| crystal | space group | case | functional | remark | result |
|---|---|---|---|---|---|
| α-quartz SiO2 | P3221 | C on Si's site next to interstitial K, charge 0, spin 1/2, about C1 symmetry, nucleus: K with 7 O at 2.35 to 2.80 Å and 1 C at 3.04 Å, part of the defect, 3.04 Å from the atom with the most spin | PBEsol on HSE06 geometries | - | quadrupole coupling constant C$_{Q}$ of ³⁹K -5.60 MHz; site spin magnetisation (Voronoi-cell integration) 0.005 electrons |
| gaseous Ga(OH)(Me-amd)2 | - | name: bis(N,N'-dimethylacetamidinato)(hydroxo)gallium | r²SCAN-D4//ωB97X-D3(BJ) | not checked against measurements; the ion is at best metastable | E(neutral) − E(anion) at the rearranged anion geometry 2.45 eV |
| rutile TiO2 | P42/mnm | Mg on Ti's site next to a vacancy of O, charge -1, spin 1/2, about C1 symmetry, nucleus: Ti with 6 O at 1.91 to 2.03 Å, 3.53 Å from the atom with the most spin, mean of 2 alike | HSE06 | hardly checked against measurements for such a metal; much of the isotropic part may be the PAW potential's error; the orbital term is left out, and may be large | ⁴⁷Ti hyperfine matrix eigenvalue with the smallest absolute value -1.73 MHz; principal value of A(⁴⁷Ti) with the second-largest magnitude -1.98 MHz; principal titanium-47 hyperfine parameter of greatest magnitude -2.94 MHz; core-polarization (CP) term of the ⁴⁷Ti contact hyperfine interaction 0.99 MHz |
| tin-doped P6₃mc InN with 2.78% substitution on the indium sublattice (8.9×10²⁰ dopant atoms/cm³) | - | periodic charge-neutral doping, pristine r2SCAN lattice constants, SOC not included | r2SCAN | the same calculation in HSE06 missed its lab check | Burstein–Moss shift ΔE$_{BM}$ (undoped host, rigid bands, same electron concentration) 1.741 eV; optical mass for the same number of electrons added to the frozen bands of the undoped host 0.426 m_0; unscreened plasmon energy of the undoped host at matched electron density in the rigid-band approximation (RBA) 1.70 eV |
| regular Hf-O bond near the Hf$_{0.5}$Zr$_{0.5}$O$_{2}$(100) (orthorhombic)/Al$_{2}$O$_{3}$ (amorphous) interface | - | 0.0 Å into the amorphous Al2O3 from interface 1, total charge 0, reaction: among the atoms of Hf-O + H2, a step that breaks Hf-O and H-H and forms Zr-H, Al-H and O-H | r2SCAN | one path at one site in one model; not checked against measurements | energy of reaction (final minus initial state) 0.66 eV |
| InN (10$\bar{1}$0) surface, otherwise clean | - | reaction GeH4(g) + NH2* → NH(GeH3)* + H2(g) (exchange with a surface group; the two bonds swap partners) at a surface In atom, with an H-terminated N neighbour, 1.61 nm² supercell | rev-vdW-DF2//r²SCAN+rVV10 | not checked against measurements; the surface rearranged as it relaxed | ΔE$_{ads}$ before reaction (negative if bound) -0.35 eV; overall reaction energy, from separated reactants to separated products 0.19 eV; ΔE$_{rxn}$ from the separated reactants to the adsorbed products, prior to desorption 0.09 eV; desorption energy of the volatile product 0.10 eV |
| supported Ta_3 cluster on bare NiAl(110) | - | most stable flat-lying geometry | r²SCAN+rVV10 | - | minimum Ta–Ta distance within the cluster 2.56 Å; nearest-neighbour distance to surface Ni 2.46 Å; Σq_Bader over the cluster atoms 0.12 e; cluster net spin magnetic moment from Hirshfeld analysis 1.0 μ_B; cluster adhesion energy referenced to the unrelaxed gas-phase cluster in its supported shape (positive means bound) 9.98 eV |
| the reaction Ru(acac)3* → Ru(acac)2* + acac* on Ru(10-15) precovered with 5.9 CO per nm² | - | 1.69 nm² cell, acac: acetylacetonate | harmonic transition-state theory on optB88-vdW//rev-vdW-DF2 | the same calculation in rev-vdW-DF2 missed its lab check on clean surfaces' barriers; may be too fast, as any rise to the separated fragments isn't counted | log10 of the forward rate coefficient in s⁻¹ at 200 °C 11.1; log10 of the forward rate coefficient in s⁻¹ at 300 °C 11.5; log10 of the forward rate coefficient in s⁻¹ at 400 °C 11.8 |